Simulation summary

Ba₂MnSe₃ (Cmcm) was studied in r2SCAN+rVV10 shifted to the HSE06 gap, where its long-wavelength refractive index equals 2.27, its electronic contribution to the dielectric constant equals 5.13, its n(589 nm) equals 2.41, its birefringence Δn at long wavelengths equals 0.071, its optical anisotropy Δn (589 nm) equals 0.099 and its photon energy hν at the 1 per micron onset of direct absorption equals 3.02 eV. BaSrAg₂As₂ (P-3m1) was studied in r2SCAN+rVV10 shifted to the HSE06 gap, where its long-wavelength refractive index equals 3.48, its electronic contribution to the dielectric constant equals 12.1, its n(589 nm) equals 4.15, its birefringence Δn at long wavelengths equals 0.714, its optical anisotropy Δn (589 nm) equals 0.246 and its photon energy hν at the 1 per micron onset of direct absorption equals 0.60 eV. Within r2SCAN+rVV10 shifted to the HSE06 gap, Cs4IBr3 (Cmmm) is found to have a long-wavelength refractive index of 1.64, an electronic contribution to the dielectric constant of 2.70, a n(589 nm) of 1.67, a birefringence Δn at long wavelengths of 0.001, an optical anisotropy Δn (589 nm) of 0.001 and an Abbe number (νd) of 33. Within r2SCAN shifted to the HSE06 gap, Rb4PdSi2O7 (P-1) is found to have a long-wavelength refractive index of 1.64, an electronic contribution to the dielectric constant of 2.68, a n(589 nm) of 1.66, a birefringence Δn at long wavelengths of 0.132, an optical anisotropy Δn (589 nm) of 0.152 and an Abbe number (νd) of 38. Within r2SCAN shifted to the HSE06 gap, Ca₂YNbO₆ (P2₁/c) is found to have a long-wavelength refractive index of 2.01, an electronic contribution to the dielectric constant of 4.06, a n(589 nm) of 2.06, a birefringence Δn at long wavelengths of 0.021, an optical anisotropy Δn (589 nm) of 0.023 and an Abbe number (νd) of 32. Within r2SCAN shifted to the HSE06 gap, MgAuF5 (P-1) is found to have a long-wavelength refractive index of 1.60, an electronic contribution to the dielectric constant of 2.56, a n(589 nm) of 1.62, a birefringence Δn at long wavelengths of 0.236, an optical anisotropy Δn (589 nm) of 0.259 and an Abbe number (νd) of 36. Na₂SmYTe₄ (P2/m) was studied in r2SCAN+rVV10 shifted to the HSE06 gap, where its long-wavelength refractive index equals 2.63, its electronic contribution to the dielectric constant equals 6.90, its n(589 nm) equals 2.99, its birefringence Δn at long wavelengths equals 0.169, its optical anisotropy Δn (589 nm) equals 0.317 and its photon energy hν at the 1 per micron onset of direct absorption equals 2.76 eV. C₈H₁₀O₈ (P2₁/c) was studied in r2SCAN+rVV10 shifted to the HSE06 gap, where its long-wavelength refractive index equals 1.77, its electronic contribution to the dielectric constant equals 3.12, its n(589 nm) equals 1.85, its birefringence Δn at long wavelengths equals 0.449, its optical anisotropy Δn (589 nm) equals 0.589 and its Abbe number (νd) equals 8.4. CsAgInF₆ (Imma) was studied in r2SCAN shifted to the HSE06 gap, where its long-wavelength refractive index equals 1.61, its electronic contribution to the dielectric constant equals 2.58, its n(589 nm) equals 1.70, its birefringence Δn at long wavelengths equals 0.281, its optical anisotropy Δn (589 nm) equals 0.466 and its photon energy hν at the 1 per micron onset of direct absorption equals 2.74 eV. Within r2SCAN+rVV10 shifted to the HSE06 gap, C₁₀H₁₆MnO₉S (P2₁) is found to have a long-wavelength refractive index of 1.68, an electronic contribution to the dielectric constant of 2.81, a n(589 nm) of 1.70, a birefringence Δn at long wavelengths of 0.143, an optical anisotropy Δn (589 nm) of 0.162 and an Abbe number (νd) of 37. Within r2SCAN+rVV10 shifted to the HSE06 gap, CsLuS₂ (P6₃/mmc) is found to have a long-wavelength refractive index of 2.20, an electronic contribution to the dielectric constant of 4.83, a n(589 nm) of 2.29, a birefringence Δn at long wavelengths of 0.042, an optical anisotropy Δn (589 nm) of 0.051 and an Abbe number (νd) of 17. TiF4 (I4/mmm) was studied in r2SCAN+rVV10 shifted to the HSE06 gap, where its long-wavelength refractive index equals 1.69, its electronic contribution to the dielectric constant equals 2.86, its n(589 nm) equals 1.72, its birefringence Δn at long wavelengths equals 0.254, its optical anisotropy Δn (589 nm) equals 0.274 and its Abbe number (νd) equals 37.